Computed values

MgBeAsH (P3m1, trigonal), constrained to the MgBePH lattice; DFT-HSE06 (remark: without LO-TO splitting); maximum zone-center phonon frequency (no LO-TO splitting): 1611 1/cm
CsWBr6 (R-3m, rhombohedral), biaxially strained by +4.5% in the (0001) plane, cell otherwise fixed; DFT-r2SCAN (remark: without LO-TO splitting); maximum zone-center phonon frequency (no LO-TO splitting): 226 1/cm
SrCaPtZn (F-43m, cubic); DFT-r2SCAN (remark: without LO-TO splitting); maximum zone-center phonon frequency (no LO-TO splitting): 178 1/cm
BaMn2Sn2 (I4/mmm), +2.25% shear strain between [100] and [001]; DFT-HSE06 (remark: without LO-TO splitting); maximum zone-center phonon frequency (no LO-TO splitting): 187 1/cm
CaZnOTe (P6_3mc, hexagonal); PET-OMAD-S (machine-learned potential) (remark: without LO-TO splitting); maximum zone-center phonon frequency (no LO-TO splitting): 561 1/cm
Cd3Zn3S2Se4 (Cm, monoclinic); DFT-PBEsol (remark: without LO-TO splitting); maximum zone-center phonon frequency (no LO-TO splitting): 301 1/cm
B19 WIr; SevenNet-0 (machine-learned potential) (remark: without LO-TO splitting); maximum zone-center phonon frequency (no LO-TO splitting): 156 1/cm
ordered ZnSe0.25Te0.75 (I-42m, tetragonal); DFT-r2SCAN (remark: without LO-TO splitting); maximum zone-center phonon frequency (no LO-TO splitting): 198 1/cm